Computed values

- interstitial O near the interface of amorphous HfO2 on amorphous SiO2, 5.0 Å into the amorphous SiO2 from interface 1, bonded to 1 O + 1 Si at charge 0, bonded to 2 Si at charge -2: hybrid DFT (HSE06) (remark: one site in one model; shallow levels aren't counted) stable charge with the Fermi level at the VBM of amorphous HfO2 0.00 e, stable charge with the Fermi level at the CBM of amorphous HfO2 -2 e